reactant complex of the gas-phase oxidative addition Rh(hfac)(CO) + CH3CH2I → Rh(C2H5)(hfac)I(CO), singlet; hfac: hexafluoroacetylacetonate
functional: PBE0-D3(BJ)//ωB97X-D3(BJ)
remark: not checked against measurements
enthalpy minus the summed enthalpies of the isolated reactants, all at 298 K: -136.0 kJ mol⁻¹

beta-Ga2O3 [C2/m], S on O's site next to a vacancy of Ga, on the Ga site with 4 O neighbours at a mean 1.84 Å and the O site with 3 Ga neighbours at a mean 1.87 Å, net spin 0 μB at charge +3 and 1 μB at charge +2
functional: DFT-HSE06
remark: it has rearranged away from the named sites; the same atoms are lower as another defect; one charge is never the lowest (negative U); one vibration describes it poorly; the host also self-traps holes; such values missed their lab check
luminescence band width at 0 K for capture of a hole by the defect with charge +2: 0.51 eV

ordered Ga0.875Al0.125As [F-43m, no. 216], W_{i} center, ordered structure, atoms exchanged with the bulk elements
functional: r2SCAN with HSE06 band edges
remark: a lower state may be missing; not checked against measurements
formation energy (EF = Eg/2): 4.81 eV
energetically most favorable charge state, Fermi level halfway between VBM and CBM: 1 e

zincblende GaAs, Si_{Ga}-N_{As} complex, energetically preferred configuration in each charge state
functional: DFT-r2SCAN
remark: the pair may not be bound
trap level Et − Ev (+1/-1): 0.92 eV
pressure coefficient of the (+1/-1) charge transition level with respect to the valence band edge: 21 meV/GPa
d(EC − ET)/dp, +1/-1 level: 89 meV/GPa

a-In–Ga–Zn–O with cation ratio In:Ga:Zn = 2:1:3, In atom (bonded to 4 O and 1 H; to 5 O without the defect; 2.07 Å from the defect) at interstitial H (charge -1; as H on metal; nearest metals Ga at 1.6 Å, In at 2.1 Å, In at 2.9 Å, Zn at 3.4 Å and Ga at 3.7 Å)
functional: LAK on r2SCAN geometries
remark: such values missed their lab check, which had only other elements; a learned potential made the glass; usually not the lowest form at this charge; includes a lasting rearrangement of the glass; the sign means little, as η is near 1
¹¹⁵In C_Q: 165 MHz

(001)-oriented polar orthorhombic Hf0.5Zr0.5O2 (space group Pca2_1) between short-circuited titanium-terminated TiN(111) electrodes, 8 cation planes thick, ordered alloy, rock-salt TiN strained to fit the film, abrupt single-domain model, polarization counted from cubic fluorite, with 1/6 O removed for each outermost cation at its top interface
functional: TASK on r2SCAN+rVV10 geometries
remark: not checked against measurements; a band edge is near the Fermi level in r2SCAN+rVV10, so carriers may spill into the film; electrons in the film probably pin an interface's barrier; such voltages were far off in lab checks, mostly with the wrong sign
top-minus-bottom electron barrier asymmetry at D = 0, expressed as a voltage: -0.06 V

monoclinic HfO2 [P2_1/c, no. 14], S_{O}-In_{Hf} complex, charge +1, on the O site with 3 Hf at 2.04 to 2.14 Å, atom: O with 1 S at 1.71 Å, 2 Hf at 2.13 to 2.19 Å and 1 In at 2.47 Å, 1.7 Å from the defect
functional: DFT-r2SCAN
ground-state q_Bader(O): -1.17 e
O Bader charge variation ΔQ with respect to the perfect lattice: 0.12 e

a single Y adatom on Ir(100)
functional: r2SCAN+rVV10
remark: this method missed its lab check on barriers
adatom migration barrier for hopping in the most favorable direction: 0.704 eV

Ti(OH)3-NHTi(OH)3 + H2O reaction (aq, Ti–N cleavage, cluster model of oxidized Ti nitride surface), model with 3 extra explicit waters, bond hydrolysis in pure water
functional: PBE0-D3(BJ)/SMD//B3LYP-D4
remark: this method missed its lab check; includes the metal's uptake of water; the metal may hold too few waters; forms with a further bridge, which can be much lower, were left out
ΔG‡ (Ti–N cleavage, 25 °C, vs. separated reactants): 5.6 kJ mol⁻¹
ΔG of the product complex vs. separated reactants (25 °C): -67.4 kJ mol⁻¹

the reaction AlH2(Me-amd)* → AlH2* + Me-amd* on Al-terminated Ni2Al3(10-11), Me-amd: N,N'-dimethylacetamidinate
functional: harmonic transition-state theory on r2SCAN+rVV10//rev-vdW-DF2
remark: the same calculation in rev-vdW-DF2 missed its lab check on barriers; the barrier may be far too high, as the path may not begin at the reactant's lowest pose; no saddle, as the path falls straight to the products
200 °C forward rate constant, log10(k/s⁻¹): 7.1
300 °C forward rate constant, log10(k/s⁻¹): 8.3
400 °C forward rate constant, log10(k/s⁻¹): 9.2
log10 kb (s⁻¹ per site, unit coverages) at 300 °C: 7.7
log10 of the reaction probability per gas-surface collision at 300 °C: 0.0

the aqueous equilibrium [Zn(H2O)6]²⁺ + C10H8N2 ⇌ [Zn(C10H8N2)(H2O)4]²⁺ + 2 H2O, ligand, in any protonation state: 2,2′-bipyridine
functional: PBE0-D3(BJ)/SMD//B3LYP-D4 with no outer waters
remark: the same calculation in ωB97M-V/SMD missed its lab check; the method's mean absolute error on like measurements is 10.0 log units
log K for binding at 25 °C: 11.0

4H-SiC [P6_3mc, no. 186], O_{i}-Mg_{Si} complex, 4H polytype, charge 0, on the C site with 4 Si at 1.88 to 1.90 Å and the Si site with 4 C at 1.88 to 1.89 Å, atom: Mg with 1 O at 1.97 Å and 4 C at 2.03 to 2.41 Å, part of the defect
functional: DFT-r2SCAN
ground-state q_Bader(Mg): 1.57 e

Al [Fm-3m, no. 225], Ti randomly substituted for Al, c = 5.8/100 per lattice site, no phonons, direction-averaged
functional: PBEsol + Kubo-Greenwood
electrical resistivity in the T → 0 limit: 32.6 μΩ-cm
residual resistivity per unit defect concentration: 5.7 μΩ cm per % of sites

tetragonal (P42/nmc) HfO2 with Ca on 6.25% of the cation sites and compensating vacancies on 3.12% of the O sites, clamped to the polar phase's (111) plane at 0% biaxial strain, in its own lowest orientation, one quasi-random Hf30Ca2O62 cell
functional: DFT-PBEsol
remark: not checked against measurements; the tetragonal cell is distorted, and is tetragonal only on average
calculated band gap (counting any defect levels): 4.1 eV

pristine β-Si3N4(0001), F atom (bonded to Si of the surface) of reacted hexafluorobutadiene (split into C2F3 (on N and Si), C2F2 (on N and Si) and F (on Si)), adsorption density 0.67 nm⁻²
functional: PBEsol ΔSCF on r2SCAN+rVV10 geometries
remark: not checked against measurements; the surface is metastable, as it has a lower form; other products may be lower
core-level F 1s binding-energy shift relative to F bonded to C in gaseous C4F6, F-C 1.31 Å: -3.23 eV

pristine Ru(0001), band of the Ru-C stretch of CH3 bonded to Al and Ru (mixed with the Al-C stretch of CH3 bonded to Al and Ru; one mode per cell) at the reacting site after the step AlMe3 → AlMe2* + Me*, cell area 1.0 nm²
functional: r2SCAN+rVV10
remark: not checked against measurements; the product may have lower forms
per-cell infrared absorption intensity for light polarized normal to the surface: 2.3 km/mol